First-principles data

* Zn5Mg3O8 (Pm): PBE (remark: doubtful: the differences between the cells may be largely numerical noise or rounding) m_e* 0.24 m₀
* SnGe (C2/m), +3% biaxial strain in the (010) plane: rSCAN DOS within ~0.2 eV of E_F 0.423 states/eV per atom
* NbTiGe2Si2 (C2), -1.6% biaxial strain parallel to (100): PBE V/N 15.0 Å³ per atom
* NbTaLi2O6 (R-3): r2SCAN m_e* 0.63 m₀
* SnCd2Li4GeS8 (Pm), pressurized to 2 GPa: PBE0@PBE calculated lowest direct bandgap 3.994 eV
* AlB5N6 (P-62m), -1.5% [1-100] uniaxial strain: PBE+D3 hole eff. mass (directional harmonic avg.) 0.914 m₀
* AlIn2P2As (I-4m2): HSE06@PBE calculated E_gap 1.63 eV
* TiZr3O8 (Pmm2): LDA V/N 10.5 Å³ per atom